Calculated properties

According to PBEsol, the band of the skeletal bend at C bonded to three C and Ru (mixed with the skeletal bend at Ru bonded to five C and two O; the 4th highest in wavenumber of 4 such; one mode per cell) at the reacting site after the step O-H* + Ru(EtCp)(dmpd) → O-Ru(dmpd)* + EtCpH (dmpd = 2,4-dimethylpentadienyl) on hydroxylated (101) face of α-cristobalite SiO₂ with 4.9 OH nm⁻² present as single silanols (1.6 nm² surface cell) (remark: not checked against measurements; the product may have lower forms) has an infrared intensity per cell for polarization perpendicular to the surface of 0.0 km/mol.